RbTlMgSnO4 [I-4] by hybrid DFT (HSE06) => calculated smallest valence-to-conduction band separation at the same k-point 4.21 eV, crystallographic density Dx 5.66 g/cm3, formation energy with respect to competing phases 95 meV atom⁻¹
Be12GeSi8B3C9N3 [P63cm] by DFT (r2SCAN) => crystallographic density Dx 3.09 g/cm3, formation energy with respect to competing phases 97 meV atom⁻¹, cohesive energy of the solid 5.56 eV per atom
Sc2MgN [P63/mmc] by DFT (r2SCAN) => V/N 17.8 A^3/atom
MnFeCo3Si [P3m1] by DFT (r2SCAN) => B0 226 GPa